Simulation summary

We ran GFN1-xTB (tight binding) on a 2D form of TiS<sub>2</sub> and found that its average two-dimensional elastic modulus E<sub>2D</sub> is 51.45 N/m.
We ran PET-OMat-S (machine-learned potential) on MnSn<sub>2</sub> (I4/mcm) (-1% strain applied along the [100] axis) and found that its total energy per atom referenced to zero strain is 0.866 meV per atom and its uniaxial normal stress (compression negative) is -1.501 GPa.
We ran bond-order (force field) on ordered Cd<sub>0.5</sub>Zn<sub>0.5</sub>Te (P3m1) (+1.6% strain applied along the [1-100] axis) and found that its V/N is 30.8 Å³ per atom.
When anti-K2NiF4-type Ca<sub>4</sub>Sb<sub>2</sub>O (-3% (001) biaxial strain, out-of-plane dimension fixed) is calculated with PET-OMat-S (machine-learned potential) (remark: without LO-TO splitting), the highest optical phonon frequency at Γ is 398 cm^-1.
We ran GFN1-xTB (tight binding) on Cu4ICl3 (P-43m) (-3% biaxial strain in the (111) plane, other dimensions held) and found that its theoretical E<sub>g</sub> (direct) is 1.836 eV.
We ran DFT (PBE) on ordered LiGa<sub>0.5</sub>Al<sub>0.5</sub>Ge (R3m) (+5.4% [11-20]/[0001] shear strain) and found that its total energy per atom referenced to zero strain is 6.999 meV per atom and its shear stress component is 2.241 GPa.
When Li<sub>2</sub>HgSn (F-43m) is calculated with DFT (PBEsol) (remark: doubtful), the mean density of states in a window of roughly ±0.2 eV centred on E<sub>F</sub> is 0.115 states/eV per atom and the ħω_p (directional average) is 3.547 eV.
We ran RPBE on Sr<sub>2</sub>RhO<sub>4</sub> (I4/mmm) (remark: doubtful: it includes the strain energy of another functional's geometry) and found that its formation enthalpy is -1.98 eV/atom.
Experimentally, FeSi (P213) has a formation enthalpy of -78.9 kJ/mol (298 K). We ran DFT (PBEsol) on naquite (FeSi) and found that its formation enthalpy is -0.64 eV/atom.
When ordered Mg<sub>0.5</sub>Hg<sub>0.5</sub>Te<sub>5</sub> (C2/m) (at 1 GPa) is calculated with DFT (PBEsol), the mean density of states in a window of roughly ±0.4 eV centred on E<sub>F</sub> is 0.345 states/eV per atom.
We ran DFT (LDA) on Fe<sub>3</sub>NiB<sub>2</sub> (Fmm2) ((001) in-plane biaxial strain of +1%) and found that its lattice parameter a is 4.133 Å, its b lattice parameter is 6.999 Å, its unit-cell parameter c is 6.962 Å, its volumetric mass density is 8.174 g/cc, its mean nearest-neighbour (NN) spacing is 2.097 Å and its distance from iron to the closest atom in its first coordination shell is 2.110 Å.
When SnPtSe4 (P2/m) is calculated with rev-vdW-DF2 (remark: doubtful), the mean density of states in a window of roughly ±0.2 eV centred on E<sub>F</sub> is 0.067 states/eV per atom.